We ran PBE0-D3(BJ)/SMD//B3LYP-D4 on aqueous-phase Si–N bond cleavage by H2O, assisted by H3PO4, at the Si(NH2)2-NH linkage of the ring Si(NH2)2NH(SiH2NH)2 (cluster model of silicon nitride) (3 additional explicit water molecules, 1 M etchant, associative mechanism) (remark: this method missed its lab check; another path, with a much lower barrier, may be taken instead; ωB97M-V's Si-N barriers are far below those from measured etch rates) and found that its effective activation Gibbs energy at 25 °C (maximum rise above the lowest preceding minimum, reactants included) is 44.9 kJ mol⁻¹ and its per-bond log10 TST rate (rate in s⁻¹) for 1 M etchant at T = 25 °C is 4.9.

We ran r2SCAN on r2SCAN+rVV10 geometries on reacted SiHCl3 (split into Cl3Si (on O) and H (on Si)) on dried amorphous SiO2, with strained, exposed Si and 1.4 free OH per nm² (coverage 0.69 per nm²) (remark: one small patch, and a learned potential made the glass; the surface is metastable, as it has a lower form; other products may be lower) and found that its adsorption-induced vacuum level shift ΔE_vac (relative to the surface without adsorbate) is 0.13 eV.